DFT results

Compound & Symmetry & Method & Result \\
\hline
LiAg$_{3}$Lu$_{4}$Te$_{8}$ & No. 164 & PET-MAD-S 1.6 (machine-learned potential) & G$_{VRH}$ 18.22 GPa; polycrystalline Young's modulus (Hill) 48.48 GPa; single-crystal elastic constant C11 84.75 GPa; single-crystal elastic constant C12 30.13 GPa; single-crystal elastic constant C13 33.09 GPa; single-crystal elastic constant C33 68.14 GPa \\
ordered GaP$_{0.5}$Sb$_{0.5}$ & No. 26 & DFT-PBEsol & G$_{VRH}$ 39.23 GPa; polycrystalline Young's modulus (Hill) 98.13 GPa; Poisson's ratio (Voigt–Reuss–Hill average) 0.251; hardness (Vickers, empirical estimate) 5.924 GPa; v$_{L}$ (polycrystal) 4.826 km s⁻¹; speed of sound (shear waves, polycrystal) 2.784 km s⁻¹ \\
La2Pt6Zn & P-3m1 & PET-MAD-S 1.6 (machine-learned potential) & G$_{VRH}$ 38.24 GPa; polycrystalline Young's modulus (Hill) 104.0 GPa; single-crystal elastic constant C11 200.9 GPa; single-crystal elastic constant C12 88.53 GPa; single-crystal elastic constant C13 98.82 GPa; single-crystal elastic constant C33 151.8 GPa \\
CaHgO$_{2}$ & No. 12 & DFT (r2SCAN) & G$_{VRH}$ 16.92 GPa; polycrystalline Young's modulus (Hill) 47.29 GPa; Poisson's ratio (Voigt–Reuss–Hill average) 0.398; v$_{L}$ (polycrystal) 3.893 km s⁻¹; speed of sound (shear waves, polycrystal) 1.605 km s⁻¹; Θ$_{D}$ (elastic) 209.4 K \\
La2FeZnC & P4/mmm & MACE-MPA-0 (machine-learned potential) & G$_{VRH}$ 34.12 GPa; polycrystalline Young's modulus (Hill) 88.90 GPa; single-crystal elastic constant C11 134.7 GPa; single-crystal elastic constant C12 42.39 GPa; single-crystal elastic constant C13 31.96 GPa; single-crystal elastic constant C33 201.4 GPa \\
Fe$_{3}$Ge & No. 221 & PET-OMat-S (machine-learned potential) & G$_{VRH}$ 64.40 GPa; polycrystalline Young's modulus (Hill) 168.7 GPa; single-crystal elastic constant C11 193.6 GPa; single-crystal elastic constant C12 124.8 GPa; single-crystal elastic constant C44 97.89 GPa; Poisson's ratio (Voigt–Reuss–Hill average) 0.310 \\
Li$_{4}$Hf$_{3}$TiRh$_{4}$Pb$_{4}$ & No. 215 & MACE-MPA-0+D3(BJ) (machine-learned potential) & G$_{VRH}$ 62.45 GPa; polycrystalline Young's modulus (Hill) 164.7 GPa; Γ-point frequency of the computational cell's topmost phonon branch 427.6 cm⁻¹; mixing energy relative to LiHfRhPb and LiTiRhPb in the F$\bar{4}$3m structure 1.925 meV per atom; Poisson's ratio (Voigt–Reuss–Hill average) 0.319; v$_{L}$ (polycrystal) 4.480 km s⁻¹ \\
MgAuZn2 & I-4m2 & PET-MAD-S 1.6 (machine-learned potential) & G$_{VRH}$ 19.83 GPa; polycrystalline Young's modulus (Hill) 55.13 GPa; single-crystal elastic constant C11 107.3 GPa; single-crystal elastic constant C12 62.51 GPa; single-crystal elastic constant C13 78.62 GPa; single-crystal elastic constant C33 101.0 GPa \\
Rb2Ag2CdHgSe4 & C222 & DFT (r2SCAN) & G$_{VRH}$ 10.12 GPa; polycrystalline Young's modulus (Hill) 27.02 GPa; mixing energy relative to RbAgHgSe$_{2}$ and RbAgCdSe$_{2}$ in the I$\bar{4}$m2 structure 0.836 meV per atom; Poisson's ratio (Voigt–Reuss–Hill average) 0.335; v$_{L}$ (polycrystal) 2.592 km s⁻¹; speed of sound (shear waves, polycrystal) 1.291 km s⁻¹ \\
YFe$_{4}$Sn$_{6}$ & No. 121 & MACE-MPA-0 (machine-learned potential) & G$_{VRH}$ 41.12 GPa; polycrystalline Young's modulus (Hill) 105.8 GPa; single-crystal elastic constant C11 157.1 GPa; single-crystal elastic constant C12 42.48 GPa; single-crystal elastic constant C13 54.32 GPa; single-crystal elastic constant C33 127.8 GPa \\
ordered Hf$_{0.5}$Ti$_{0.5}$Se$_{2}$ & No. 74 & MACE-MPA-0 (machine-learned potential) & G$_{VRH}$ 21.50 GPa; polycrystalline Young's modulus (Hill) 52.76 GPa; Poisson's ratio (Voigt–Reuss–Hill average) 0.227; v$_{L}$ (polycrystal) 3.160 km s⁻¹; speed of sound (shear waves, polycrystal) 1.878 km s⁻¹; Θ$_{D}$ (elastic) 212.8 K \\
In$_{4}$AlGa$_{5}$As$_{8}$Bi$_{2}$ & No. 5 & PET-OMat-S (machine-learned potential) & G$_{VRH}$ 27.32 GPa; polycrystalline Young's modulus (Hill) 68.98 GPa; Γ-point frequency of the computational cell's topmost phonon branch 305.1 cm⁻¹; mixing energy relative to In$_{2}$Al$_{3}$As$_{4}$Bi and In$_{2}$Ga$_{3}$As$_{4}$Bi in the I$\bar{4}$m2 structure 4.010 meV per atom; Poisson's ratio (Voigt–Reuss–Hill average) 0.263; v$_{L}$ (polycrystal) 3.928 km s⁻¹ \\
YIrPtSi$_{2}$ & No. 129 & PET-MAD-S 1.6 (machine-learned potential) & G$_{VRH}$ 61.45 GPa; polycrystalline Young's modulus (Hill) 162.4 GPa; single-crystal elastic constant C11 246.7 GPa; single-crystal elastic constant C12 94.40 GPa; single-crystal elastic constant C13 115.8 GPa; single-crystal elastic constant C33 222.0 GPa \\
Zn$_{2}$SiGeP$_{4}$ & No. 82 & hybrid DFT (HSE06) & G$_{VRH}$ 55.58 GPa; polycrystalline Young's modulus (Hill) 137.6 GPa; mixing energy relative to ZnSiP$_{2}$ and ZnGeP$_{2}$ in the I$\bar{4}$2d structure 0.284 meV per atom; Poisson's ratio (Voigt–Reuss–Hill average) 0.238; v$_{L}$ (polycrystal) 6.550 km s⁻¹; speed of sound (shear waves, polycrystal) 3.843 km s⁻¹ \\
Ag$_{3}$Cu$_{4}$ & No. 139 & MACE-MPA-0 (machine-learned potential) & G$_{VRH}$ 24.66 GPa; polycrystalline Young's modulus (Hill) 68.36 GPa; single-crystal elastic constant C11 125.3 GPa; single-crystal elastic constant C12 74.84 GPa; single-crystal elastic constant C13 97.94 GPa; single-crystal elastic constant C33 105.5 GPa \\
Pd$_{2}$PtCu$_{2}$ & No. 6 & EAM (force field) & G$_{VRH}$ 47.51 GPa; polycrystalline Young's modulus (Hill) 130.6 GPa; Γ-point frequency of the computational cell's topmost phonon branch 240.1 cm⁻¹; mixing energy relative to Pt$_{3}$Cu$_{2}$ and Pd$_{3}$Cu$_{2}$ in the R$\bar{3}$m structure 13.47 meV per atom; Poisson's ratio (Voigt–Reuss–Hill average) 0.374; v$_{L}$ (polycrystal) 4.279 km s⁻¹ \\
Cl$_{6}$GeRbSc & P312 & DFT-PBEsol & G$_{VRH}$ 5.51 GPa; polycrystalline Young's modulus (Hill) 14.90 GPa; single-crystal elastic constant C11 32.88 GPa; single-crystal elastic constant C12 22.01 GPa; single-crystal elastic constant C13 12.03 GPa \\
Ca$_{2}$ZrPbO$_{6}$ & No. 146 & vdW-DF2 & G$_{VRH}$ 53.44 GPa; polycrystalline Young's modulus (Hill) 138.0 GPa; single-crystal elastic constant C11 204.6 GPa; single-crystal elastic constant C12 92.53 GPa; single-crystal elastic constant C13 67.97 GPa; single-crystal elastic constant C33 146.1 GPa \\
Mg2CdHgTe4 & P3m1 & PET-OMAD-S (machine-learned potential) & G$_{VRH}$ 11.50 GPa; polycrystalline Young's modulus (Hill) 31.30 GPa; single-crystal elastic constant C11 54.27 GPa; single-crystal elastic constant C12 32.91 GPa; single-crystal elastic constant C13 25.68 GPa; single-crystal elastic constant C33 61.25 GPa \\
Mg$_{4}$IrPtSi$_{2}$ & No. 187 & PET-OMat-S (machine-learned potential) & G$_{VRH}$ 67.95 GPa; polycrystalline Young's modulus (Hill) 166.2 GPa; single-crystal elastic constant C11 232.9 GPa; single-crystal elastic constant C12 93.02 GPa; single-crystal elastic constant C13 40.34 GPa; single-crystal elastic constant C33 136.6 GPa \\
Ba2CaF6 & Immm & PET-MAD-S 1.6 (machine-learned potential) & G$_{VRH}$ 25.68 GPa; polycrystalline Young's modulus (Hill) 68.30 GPa; Poisson's ratio (Voigt–Reuss–Hill average) 0.330; v$_{L}$ (polycrystal) 4.736 km s⁻¹; speed of sound (shear waves, polycrystal) 2.386 km s⁻¹; Θ$_{D}$ (elastic) 306.6 K \\
AlSe & No. 166 & r2SCAN+D3(BJ) & G$_{VRH}$ 18.24 GPa; polycrystalline Young's modulus (Hill) 45.63 GPa; single-crystal elastic constant C11 96.18 GPa; single-crystal elastic constant C12 27.68 GPa; single-crystal elastic constant C13 9.24 GPa; single-crystal elastic constant C33 33.23 GPa \\
HfZr$_{3}$S$_{6}$Se$_{2}$ & No. 10 & rVV10 & G$_{VRH}$ 23.81 GPa; polycrystalline Young's modulus (Hill) 59.01 GPa; Poisson's ratio (Voigt–Reuss–Hill average) 0.239 \\
Ti$_{4}$RhCo & No. 123 & SevenNet-l3i5 (machine-learned potential) & G$_{VRH}$ 37.16 GPa; polycrystalline Young's modulus (Hill) 103.4 GPa; single-crystal elastic constant C11 243.1 GPa; single-crystal elastic constant C12 153.1 GPa; single-crystal elastic constant C13 134.1 GPa; single-crystal elastic constant C33 158.2 GPa \\